Task: estimate the PBEsol ΔSCF on r2SCAN+rVV10 geometries result for a surface Si atom (bonded to 4 O, and to N of the adsorbate; 1.4 Å below the adsorbate-free surface's top heavy atom) beside intact adsorbed Zr(NEtMe)4 on dried amorphous SiO2, with strained, exposed Si and 1.4 free OH per nm² (coverage 0.69 per nm²) (remark: its lab check passed, but had no case like this; one small patch, and a learned potential made the glass; the surface is metastable, as it has a lower form; at best metastable, as a reacted form is lower).
Answer: Si 2p3/2 BE (vs. E_vac of the adsorbate-free surface, one-point calibration to experiment) 108.47 eV and ΔE_B(Si 2p3/2) relative to the substrate line -0.10 eV

Task: estimate the PBEsol on r2SCAN+rVV10 geometries result for a shorted capacitor of wurtzite Al0.67Sc0.33N (0001) on Mo(110) and under Ti-ended TiN(111) (8 cation planes thick, ordered alloy with zigzag chains of the rarer cation, bcc Mo and rock-salt TiN strained to fit the film, abrupt single-domain model, polarized toward the top interface) (remark: the same calculation in HSE06 missed its lab check; the top electrode is strained by up to 5.6%).
Answer: φ_Bn at the interface where P points from the electrode into the film 0.88 eV, n-type SBH (polarization into the interface) 1.50 eV, E_F − E_V at the interface that the polarisation points away from 2.03 eV and Schottky barrier for holes Φ_Bp (P toward the contact) 1.41 eV

Q: What does HSE06 ΔSCF on r2SCAN+rVV10 geometries give for a Ga atom (in C4H10GaO; bonded to O and C, and to 2 O of the surface) of the adsorbed product of the step O-GaEt2* + N2O → O-GaEt(OEt)* + N2 (earlier: GaEt3 binds at O-H and loses Et as C2H6) on hydroxylated (010) surface of β-Ga2O3 with OH densities of 5.8 nm⁻² (terminal) and 5.8 nm⁻² (bridging) (areal coverage of 0.73 per square nanometer) (remark: not checked against measurements; the product may have lower forms)?
A: The Ga 2p3/2 chemical shift relative to Ga bonded to 3 C in gaseous triethylgallium is 0.27 eV.

Task: estimate the HSE06 (partly with r2SCAN force constants) + T-matrix result for interstitial Mn in 3C-SiC (F-43m, cubic) (+2 charge state with 5 unpaired e⁻) (remark: not checked against measurements; the defect's scattering is probably a little low; a charged defect's resonance can depend on the cell's size; leaves out scattering by the defect's spin or reorientation).
Answer: lowest resonance frequency of phonon scattering from scattering phase shifts, sharp and broad resonances alike 6.8 THz

Task: estimate the transition-state theory on rev-vdW-DF2//r2SCAN+rVV10 result for the reaction O-AlEt2* + H2O → O-AlEt(OH)* + C2H6 (co-reactant's ligand exchange; following O-H* + AlEt3 → O-AlEt2* + C2H6; the grafted Al is bonded to one O and one OH of the surface) on amorphous Ta2O5 with 4.7×10¹⁴ OH/cm² (lateral cell area of 1.27 nm²) (remark: r2SCAN+rVV10 missed its lab check on barriers; a lower path may exist; one patch of a glass that a learned potential made).
Answer: log10 of the number of barrier crossings per second per free site from the gas at 1 Torr, 100 °C -0.1, log10 of the number of barrier crossings per second per free site from the gas at 1 Torr, 200 °C 0.4, log10 of the number of barrier crossings per second per free site from the gas at 1 Torr, 300 °C 0.7, log10 of the number of barrier crossings per second per free site from the gas at 1 Torr, 400 °C 0.9, log10 of the surface reaction rate constant in s⁻¹, starting from the adsorbed state, at 100 °C 1.7 and log10 of the surface reaction rate constant in s⁻¹, starting from the adsorbed state, at 200 °C 4.1

Q: What does harmonic transition-state theory on optB88-vdW//rev-vdW-DF2 give for the elementary step Mo(NH3)(PF3)* → Mo(PF3)* + NH3* on the Mo/N termination of β-Mo2N(001) (remark: the same calculation in rev-vdW-DF2 missed its lab check on barriers; the program warned about an electronic state)?
A: The 300 °C reverse rate constant per site at unit coverages, log10(k/s⁻¹) is 6.0.

Q: What does r²SCAN give for a Zn atom (bonded to 4 O; 4.00 Å from the defect) at an O vacancy (charge 0; the missing O was bonded to 2 In and 1 Zn; nearest metals In at 2.0 Å, In at 2.1 Å, Zn at 2.6 Å, Zn at 2.8 Å and Zn at 3.4 Å) in amorphous In-Zn mixed oxide with a molar In-to-Zn ratio of 1:3 (remark: such values missed their lab check; a learned potential made the glass; it may ionize in a larger cell)?
A: The electric quadrupole interaction constant C_Q(⁶⁷Zn) is 16.3 MHz and the electric field gradient asymmetry parameter is 0.50.

Task: estimate the r2SCAN+rVV10 result for Bi replacing As in As2Se3 (C2/m, monoclinic) (4i Wyckoff site, 3 Se neighbours, mean distance 2.47 Å).
Answer: r_min(Bi–Se), charge state q = 0 2.71 Å and off-center displacement of Bi (charge state 0) 0.30 Å

Task: estimate the PBE0-D3(BJ)//ωB97X-D3(BJ) result for the gas-phase dissociation ScEt2(OH) → ScEt(OH) + C2H5 (remark: not checked against measurements).
Answer: D_0 2.69 eV

Task: estimate the rev-vdW-DF2 result for CH3C(CH3)NC(CH3)NCH(CH2)CH2 surface species on a NiAl(100) slab with aluminum termination.
Answer: shortest adsorbate-to-substrate C–Al bond distance 2.04 Å, shortest adsorbate-to-substrate N–Al bond distance 1.92 Å, largest C-C bond length inside the adsorbate 1.55 Å and maximum C–N bond distance in the adsorbate 1.51 Å

Q: What does ωB97M-V//r2SCAN+rVV10 give for Hf(NMe2)4 adsorbed on β-Si3N4(0001) with 6.0 Cl and 6.0 NH per nm² (molecular adsorption, coverage 0.67 nm⁻²) (remark: not checked against measurements)?
A: The E_ad (negative values indicate attraction to the surface) is -0.66 eV.

Task: estimate the LAK with a full core hole on r2SCAN geometries result for an O atom (of a hydroxyl; neighbours In at 2.06 Å (which has 5 O), In at 2.10 Å (6 O); H at 0.988 Å; 0.99 Å from the defect) at interstitial H (charge +1; as a hydroxyl; nearest metals In at 2.6 Å, In at 2.6 Å, Ga at 2.8 Å, Zn at 3.1 Å and In at 3.1 Å) in InGaZnO4 (amorphous, low density, 5.53 g/cm³) (broadened by 1 eV, energy scale aligned to the experimental peak of ZnO) (remark: not checked against measurements; a learned potential made the glass; includes a lasting rearrangement of the glass).
Answer: absolute height of the 1st of 5 peaks in the oxygen K-edge absorption spectrum 0.79 Mb, O K-edge absorption cross section at the 2nd of 5 peaks 1.10 Mb, absolute height of the 3rd of 5 oxygen K-edge absorption peaks 1.06 Mb, oxygen K-edge X-ray absorption cross section at peak 4 of 5 0.45 Mb and oxygen K-edge X-ray absorption cross section at peak 5 of 5 0.39 Mb

Task: estimate the r2SCAN+rVV10 result for a (101)-oriented TiO2/SnO2 superlattice in the rutile structure (repeated bilayer of 1 and 3 cation planes, free of stress, Pc, expressed in the ideal rutile basis) (remark: not checked against measurements; undoped rutile TiO2 comes out much too soft).
Answer: average Ti polar off-centering along a 0.124 Å, average polar displacement of Ti along b 0.000 Å, site-averaged Ti polar displacement δ_c 0.058 Å and ionic polarisation (point-charge model, formal valences) 6.6 μC/cm2

Task: estimate the ωB97X-D3(BJ) result for the transition state for the gas-phase protolysis reaction Al(C2H5)Cl2 + HCl → AlCl3 + C2H6 (on the singlet potential energy surface).
Answer: Al-C distance (breaking bond) 2.02 Å, order of the breaking aluminum-carbon bond from Mayer analysis 0.84, H-Cl distance (breaking bond) 1.43 Å, order of the breaking hydrogen-chlorine bond from Mayer analysis 0.62, forming Al–Cl bond length 2.38 Å and MBO of the forming Al–Cl bond 0.56

Task: estimate the GGA-PBEsol result for Bi_1 on Ir(111) (without surface reaction) (remark: the same calculation in r2SCAN+rVV10 missed its lab check).
Answer: atomic binding energy to the surface, referenced to the atom in vacuum (positive if bound) 4.61 eV

Task: estimate the LAK + defect scattering theory result for the complex formed by a vacancy and interstitial C in Rh (Fm-3m, cubic).
Answer: specific residual resistivity (dilute limit) 4.12 μΩ cm per at.%